Calculated properties

optB88-vdW//r2SCAN+rVV10 run on clean Cu(111) surface, reaction C5H9O2* → C5H9O* + O* at a full inhibitor layer of pivalic acid (bound by tBuCOOH → C5H9O2* + ½ H2; 3.4 per nm²), surface cell area 1.48 nm² (remark: r2SCAN+rVV10 missed its lab check on layers' densities and losses; other bonds change too; the products may lie far above their lowest places) finished: reaction energy (to the adsorbed products) = 1.66 eV
transition-state theory on rev-vdW-DF2//r2SCAN+rVV10 run on clean Ru(0001) surface, reaction [C4H12O3Si]* + Ru(tmm)(CO)3 → [C4H12O3Si]Ru(tmm)(CO)2* + CO (Ru(tmm)(CO)3 = tricarbonyl(trimethylenemethane)ruthenium) at a full inhibitor layer of butyltrihydroxysilane (bound by Si(nBu)(OH)3 → SiC4H11O3* + ½ H2; 5.1 per nm²), in-plane cell area 1.57 nm², pressure of the gas 10 Pa (remark: not checked against measurements; from a constrained structure, not a true saddle; the final products' energy is unknown; with estimated vibrations) finished: log10 of the net rate per site in s⁻¹, ignoring competing reactions (150 °C) = -56.2, log10 of the net rate per site in s⁻¹, ignoring competing reactions (250 °C) = -45.7, log10 of the net rate per site in s⁻¹, ignoring competing reactions (350 °C) = -38.6
transition-state theory on r2SCAN+rVV10 run on amorphous HfO₂ surface with an OH density of 6.7 nm⁻², GaCl3 adsorbed on a full inhibitor layer of (dimethylamino)trimethylsilane (bound by SiMe3(NMe2) + H* → SiC3H9* + C2H7N; 2.5 per nm²), in-plane cell area 1.19 nm², pressure of the gas 10 Pa (remark: not checked against measurements; one patch of a glass that a learned potential made; with estimated vibrations) finished: log10 of the equilibrium fractional coverage by the intact molecule, ignoring reactions (250 °C) = 0.0
RPBE//r2SCAN+rVV10 run on uncovered cubic TaN(100) in a distorted form, butanal adsorbed, surface cell area 1.54 nm² (remark: not checked against measurements; a bond of the adsorbed molecule is much longer than in the gas; its electronic state is in doubt; the ideal slab's distortion is peculiar to this cell) finished: molecular adsorption energy (negative if bound) = -1.14 eV
optB88-vdW//r2SCAN+rVV10 run on Si(100)-(2×1), with one Cl on each dimer atom, reaction Mo(PhEt)2 → Mo(PhEt)* + PhEt (Mo(PhEt)2 = bis(ethylbenzene)molybdenum), 1.18 nm² cell (remark: r2SCAN+rVV10 missed its lab check on barriers; a lower path may exist; an electron probably moves on adsorption; from a constrained structure, not a true saddle; its electronic state is in doubt) finished: activation barrier (from the adsorbed state) = 2.07 eV
transition-state theory on optB88-vdW//r2SCAN+rVV10 run on TiN(111) with a full monolayer of O at the next-layer N lattice sites and 1/3 ML H bonded to O, reaction O-[C6H11]* + Hf(NMe2)4 → O-Hf(NMe2)3* + [C6H11]NMe2 (Hf(NMe2)4 = tetrakis(dimethylamido)hafnium) at a full inhibitor layer of 3-hexyne (bound by hexyne + H* → C6H11*; 3.1 per nm²), in-plane cell area 1.62 nm², pressure of the gas 10 Pa (remark: not checked against measurements; from a constrained structure, not a true saddle; other bonds change too; with estimated vibrations) finished: log10 of the rate constant of the reaction from the adsorbed state in s⁻¹ (250 °C) = -50.4
r2SCAN+rVV10 run on Al₂O₃ (amorphous, bare surface), reaction Ru(PhEt)(Et-chd) → Ru(PhEt)* + Et-chd (Ru(PhEt)(Et-chd) = (1-ethyl-1,4-cyclohexadiene)(ethylbenzene)ruthenium), surface cell area 1.11 nm² (remark: not checked against measurements; one patch of a glass that a learned potential made) finished: reaction energy (from the separated reactants to the adsorbed products) = -0.68 eV, reaction energy (from the separated reactants to the separated products) = 0.25 eV
transition-state theory on ωB97M-V//r2SCAN+rVV10 run on amorphous SiO₂ surface with an OH density of 4.1 nm⁻², reaction O-[C6H15Si]* + HfCl4 → O-HfCl3* + [C6H15Si]Cl at a full inhibitor layer of (tert-butyl)(dimethylamino)dimethylsilane (bound by SiMe2(tBu)(NMe2) + H* → SiC6H15* + C2H7N; 2.1 per nm²), in-plane cell area 1.45 nm², pressure of the gas 10 Pa (remark: not checked against measurements; one patch of a glass that a learned potential made; the slab has a lower form; with estimated vibrations) finished: log10 of the rate constant of the reaction from the adsorbed state in s⁻¹ (250 °C) = -9.0
transition-state theory on optB88-vdW//r2SCAN+rVV10 run on Si₀.₅Ge₀.₅(100) with OH on each dimer's Si and H on its Ge, on alternate sides of the row, reaction O-[C3H9Si]* + MoCl5 → O-MoCl4* + [C3H9Si]Cl at a full inhibitor layer of (dimethylamino)trimethylsilane (bound by SiMe3(NMe2) + H* → SiC3H9* + C2H7N; 3.3 per nm²), less one molecule per cell,, in-plane cell area 1.22 nm², pressure of the gas 10 Pa (remark: not checked against measurements; an electron may have moved between the precursor and the surface; one random arrangement of the alloy; with estimated vibrations) finished: log10 of the rate constant of the reaction from the adsorbed state in s⁻¹ (400 °C) = -5.7
transition-state theory on optB88-vdW//r2SCAN+rVV10 run on amorphous Si3N4 with 4.3 NH2 and 4.3 NH per nm², reaction [C8H17O3P]H* + Ru(EtCp)2 → [C8H17O3P]Ru(EtCp)* + EtCpH (Ru(EtCp)2 = bis(ethylcyclopentadienyl)ruthenium) at a full inhibitor layer of octylphosphonic acid (bound by OctPO3H2 + NH2* → PC8H18O3* + NH3; 4.3 per nm²), less one molecule per cell,, 1.16 nm² cell, gas at 10 Pa (remark: not checked against measurements; from a constrained structure, not a true saddle; its edge-sharing tetrahedra may be unusually reactive; one patch of a glass that a learned potential made; the product can fall back, so it assumes a further step that takes 1 s; the reference layer relaxed to a lower form; the separated products may be too high; the slab has a lower form; with estimated vibrations) finished: log10 of the net rate per site in s⁻¹, ignoring competing reactions (150 °C) = -21.9, log10 of the net rate per site in s⁻¹, ignoring competing reactions (250 °C) = -20.1, log10 of the net rate per site in s⁻¹, ignoring competing reactions (350 °C) = -16.3
RPBE//r2SCAN+rVV10 run on clean W(110) surface, reaction PC8H19O3* → C8H18 + PHO3* at a full inhibitor layer of octylphosphonic acid (bound by OctPO3H2 → PC8H18O3* + ½ H2; 5.4 per nm²), surface cell area 1.48 nm² (remark: r2SCAN+rVV10 missed its lab check on layers' densities and losses; other bonds change too; the products may lie far above their lowest places) finished: reaction energy (to the adsorbed products) = -0.74 eV
ωB97M-V//r2SCAN+rVV10 run on hydroxylated w-ZnO(0001) with 5.6 bridging OH nm⁻², reaction O-H* + HfCl4 → O-HfCl3* + HCl at a full inhibitor layer of butanethiol (bound by BuSH + OH* → C4H9S* + H2O; 5.5 per nm²), less one molecule per cell,, surface cell area 1.44 nm² (remark: not checked against measurements; from a constrained structure, not a true saddle; the polar slab has an unscreened field; the top may be a constrained point on the way into the layer) finished: transition-state energy (relative to the separated reactants) = -0.45 eV, shift of the transition-state energy by the inhibitor (inhibited less uninhibited surface, each at its best site) = 2.46 eV
transition-state theory on optB88-vdW//r2SCAN+rVV10 run on clean Mo(110) surface, reaction C3H8N* + H2 → NMe3 + H* at a full inhibitor layer of trimethylamine (bound by NMe3 → C3H8N* + ½ H2; 3.3 per nm²), in-plane cell area 1.54 nm², pressure of the gas 10 Pa (remark: r2SCAN+rVV10 missed its lab check on layers' densities and losses) finished: Arrhenius activation energy of desorption of the gaseous product (250 °C) = 0.71 eV, log10 of the rate constant of desorption of the gaseous product in s⁻¹ (250 °C) = 10.3
transition-state theory on rev-vdW-DF2//r2SCAN+rVV10 run on amorphous MoO3 with 4.1 OH per nm² (a model of molybdenum's native oxide), H2 adsorbed on a full inhibitor layer of bis(dimethylamino)dimethylsilane (bound by SiMe2(NMe2)2 + H* → SiC4H12N* + C2H7N; 2.0 per nm²), 1.46 nm² cell (remark: r2SCAN+rVV10 missed its lab check on layers' densities and losses; one patch of a glass that a learned potential made) finished: Arrhenius activation energy of molecular desorption (250 °C) = 0.03 eV, log10 of the rate constant of molecular desorption in s⁻¹ (150 °C) = 12.7, log10 of the rate constant of molecular desorption in s⁻¹ (250 °C) = 12.8, log10 of the rate constant of molecular desorption in s⁻¹ (350 °C) = 12.9, log10 of the rate constant of molecular desorption in s⁻¹ (450 °C) = 12.9
transition-state theory on r2SCAN+rVV10 run on clean Pt(111) surface, reaction Ru(cymene)(chd) → C16H21Ru* + H* (by C-H scission; Ru(cymene)(chd) = (1,3-cyclohexadiene)(p-cymene)ruthenium), in-plane cell area 1.07 nm², pressure of the gas 10 Pa (remark: this method missed its lab check on sticking probabilities; a higher saddle may lie on the way; crowded by its periodic images; its electronic state is in doubt; the adsorbed molecule has a nearly broken bond) finished: Arrhenius activation energy of the reaction from the adsorbed state (250 °C) = 0.91 eV, log10 of the prefactor of the reaction from the adsorbed state in s⁻¹ (250 °C) = 12.6, log10 of the rate constant of the reaction from the adsorbed state in s⁻¹ (250 °C) = 3.9